DFT results

At the PBE+D3(BJ) level, a neutral O vacancy (3-fold site) in alpha-V2O5 [Pmmn] (28-atom cell) shows a mean outward displacement of first-shell atoms from the defect site of -0.060 Å and a largest host-atom relaxation distance of 2.682 Å.